When Ba3U4O12 (C2/m) is calculated with r2SCAN+U, the O 2p orbital occupancy per atom is 4.8 and the occupied O 2p band center relative to the valence band maximum is -4.09 eV.
When RbCs₂O (C2/m) is calculated with r2SCAN+rVV10, the Cs 5p orbital occupancy per atom is 5.9, the centre of gravity of the occupied Cs 5p states with respect to the Fermi energy is -10.21 eV, the Rb 4p orbital occupancy per atom is 5.9, the centre of gravity of the occupied Rb 4p states with respect to the Fermi energy is -12.73 eV, the O 2p orbital occupancy per atom is 5.4 and the centre of gravity of the occupied O 2p states with respect to the Fermi energy is -1.83 eV.
When AlBiBr₆ (P-1) is calculated with r2SCAN+rVV10, the Bi 6s orbital occupancy per atom is 2.0, the occupied Bi 6s band center relative to the valence band maximum is -9.49 eV, the Bi 6p orbital occupancy per atom is 2.0, the Al 3p orbital occupancy per atom is 1.6, the Br 4p orbital occupancy per atom is 5.3 and the occupied Br 4p band center relative to the valence band maximum is -1.53 eV.
We ran r2SCAN meta-GGA on Mg3Al (I4/mmm) and found that its Al 3p orbital occupancy per atom is 3.5 and its centre of gravity of the occupied Al 3p states with respect to the Fermi energy is -2.59 eV.
When In₃AgCa₂ (Pmm2) is calculated with r2SCAN meta-GGA, the Ag 4d orbital occupancy per atom is 9.8, the centre of gravity of the occupied Ag 4d states with respect to the Fermi energy is -4.99 eV, the In 5s orbital occupancy per atom is 1.3, the centre of gravity of the occupied In 5s states with respect to the Fermi energy is -5.75 eV, the In 5p orbital occupancy per atom is 2.7 and the centre of gravity of the occupied In 5p states with respect to the Fermi energy is -2.28 eV.
We ran r2SCAN+U on Ti₂GdO₅ (Pbam) and found that its O 2p orbital occupancy per atom is 4.9 and its occupied O 2p band center relative to the valence band maximum is -5.26 eV.
We ran r2SCAN meta-GGA on YCa₃S₄ (Pmmm) and found that its Y 4d orbital occupancy per atom is 2.1, its S 3p orbital occupancy per atom is 5.2 and its centre of gravity of the occupied S 3p states with respect to the Fermi energy is -4.76 eV.
We ran r2SCAN meta-GGA on H₆O₂KAlF₆ (Pa-3) and found that its H 1s orbital occupancy per atom is 0.4, its occupied H 1s band center relative to the valence band maximum is -6.50 eV, its F 2p orbital occupancy per atom is 5.7 and its occupied F 2p band center relative to the valence band maximum is -1.27 eV.
When KCs₂At₃ (P-3m1) is calculated with r2SCAN+rVV10, the Cs 5p orbital occupancy per atom is 6.0, the occupied Cs 5p band center relative to the valence band maximum is -7.28 eV, the K 3p orbital occupancy per atom is 6.0, the occupied K 3p band center relative to the valence band maximum is -12.62 eV, the At 6p orbital occupancy per atom is 5.7 and the occupied At 6p band center relative to the valence band maximum is -0.47 eV.
When PbFe2(SeO3)4 (P1) is calculated with r2SCAN+U, the Pb 6s orbital occupancy per atom is 1.9, the occupied Pb 6s band center relative to the valence band maximum is -5.63 eV, the Pb 6p orbital occupancy per atom is 0.8, the occupied Pb 6p band center relative to the valence band maximum is -3.17 eV, the Fe 3d orbital occupancy per atom is 5.6 and the occupied Fe 3d band center relative to the valence band maximum is -6.01 eV.
We ran r2SCAN meta-GGA on Al₆AuLa₂Si₄ (R-3m) and found that its Al 3p orbital occupancy per atom is 2.0, its centre of gravity of the occupied Al 3p states with respect to the Fermi energy is -4.45 eV, its Si 3p orbital occupancy per atom is 3.1 and its centre of gravity of the occupied Si 3p states with respect to the Fermi energy is -3.18 eV.
When PtHfSr (P4/nmm) is calculated with r2SCAN meta-GGA, the Hf 5d orbital occupancy per atom is 3.2, the centre of gravity of the occupied Hf 5d states with respect to the Fermi energy is -2.36 eV, the Pt 5d orbital occupancy per atom is 8.9 and the centre of gravity of the occupied Pt 5d states with respect to the Fermi energy is -3.98 eV.
When ScHf3Ir12 (P4/mmm) is calculated with r2SCAN meta-GGA, the Sc 3d orbital occupancy per atom is 2.0, the centre of gravity of the occupied Sc 3d states with respect to the Fermi energy is -2.63 eV, the Hf 5d orbital occupancy per atom is 3.1, the centre of gravity of the occupied Hf 5d states with respect to the Fermi energy is -3.33 eV, the Ir 5d orbital occupancy per atom is 7.9 and the centre of gravity of the occupied Ir 5d states with respect to the Fermi energy is -3.01 eV.
When FeTi₄N₂ (Cmcm) is calculated with r2SCAN meta-GGA, the Ti 3d orbital occupancy per atom is 2.7, the centre of gravity of the occupied Ti 3d states with respect to the Fermi energy is -2.43 eV, the Fe 3d orbital occupancy per atom is 6.9, the centre of gravity of the occupied Fe 3d states with respect to the Fermi energy is -1.86 eV, the N 2p orbital occupancy per atom is 4.2 and the centre of gravity of the occupied N 2p states with respect to the Fermi energy is -5.14 eV.
When Hg₂CdO₆Se (P-1) is calculated with r2SCAN meta-GGA, the Hg 5d orbital occupancy per atom is 9.7, the occupied Hg 5d band center relative to the valence band maximum is -5.22 eV, the Cd 4d orbital occupancy per atom is 9.9, the occupied Cd 4d band center relative to the valence band maximum is -6.30 eV, the Se 4p orbital occupancy per atom is 1.4 and the occupied Se 4p band center relative to the valence band maximum is -5.90 eV.
When NiLiCs₂I₆ (P-3m1) is calculated with r2SCAN+U+rVV10, the Cs 5p orbital occupancy per atom is 6.0, the centre of gravity of the occupied Cs 5p states with respect to the Fermi energy is -7.46 eV, the Ni 3d orbital occupancy per atom is 8.5, the centre of gravity of the occupied Ni 3d states with respect to the Fermi energy is -3.68 eV, the I 5p orbital occupancy per atom is 5.5 and the centre of gravity of the occupied I 5p states with respect to the Fermi energy is -1.45 eV.
We ran r2SCAN+U on MgNiGe2O6 (C2/c) and found that its Ni 3d orbital occupancy per atom is 8.2, its occupied Ni 3d band center relative to the valence band maximum is -2.14 eV, its Ge 4s orbital occupancy per atom is 0.5, its occupied Ge 4s band center relative to the valence band maximum is -7.69 eV, its Ge 4p orbital occupancy per atom is 1.0 and its occupied Ge 4p band center relative to the valence band maximum is -4.56 eV.
We ran r2SCAN meta-GGA on GaAuMgCa (C2/m) and found that its Au 5d orbital occupancy per atom is 9.7, its centre of gravity of the occupied Au 5d states with respect to the Fermi energy is -5.08 eV, its Ga 4s orbital occupancy per atom is 1.5, its centre of gravity of the occupied Ga 4s states with respect to the Fermi energy is -6.22 eV, its Ga 4p orbital occupancy per atom is 2.8 and its centre of gravity of the occupied Ga 4p states with respect to the Fermi energy is -2.65 eV.
We ran r2SCAN+rVV10 on C₉H₁₀N₄O₂S (P-1) and found that its N 2p orbital occupancy per atom is 3.2, its occupied N 2p band center relative to the valence band maximum is -6.33 eV, its S 3p orbital occupancy per atom is 4.4 and its occupied S 3p band center relative to the valence band maximum is -1.29 eV.
We ran r2SCAN meta-GGA on Y12Co6Te (Im-3) and found that its Te 5p orbital occupancy per atom is 4.6 and its centre of gravity of the occupied Te 5p states with respect to the Fermi energy is -4.38 eV.
We ran r2SCAN+U on CoV₂O₆·2H₂O (Pnma) and found that its H 1s orbital occupancy per atom is 0.3 and its occupied H 1s band center relative to the valence band maximum is -7.67 eV.
When Hf2Ni2Ir4B (I4/mmm) is calculated with r2SCAN meta-GGA, the Hf 5d orbital occupancy per atom is 2.9, the centre of gravity of the occupied Hf 5d states with respect to the Fermi energy is -3.59 eV, the Ni 3d orbital occupancy per atom is 8.8, the centre of gravity of the occupied Ni 3d states with respect to the Fermi energy is -2.12 eV, the Ir 5d orbital occupancy per atom is 8.0 and the centre of gravity of the occupied Ir 5d states with respect to the Fermi energy is -3.46 eV.
We ran r2SCAN+rVV10 on EuGa2Br8 (C2/m) and found that its Br 4p orbital occupancy per atom is 5.3 and its occupied Br 4p band center relative to the valence band maximum is -4.31 eV.
We ran r2SCAN meta-GGA on AlNiFe₂ (Immm) and found that its Fe 3d orbital occupancy per atom is 6.7, its centre of gravity of the occupied Fe 3d states with respect to the Fermi energy is -2.71 eV, its Ni 3d orbital occupancy per atom is 8.9, its centre of gravity of the occupied Ni 3d states with respect to the Fermi energy is -2.44 eV, its Al 3p orbital occupancy per atom is 2.6 and its centre of gravity of the occupied Al 3p states with respect to the Fermi energy is -4.04 eV.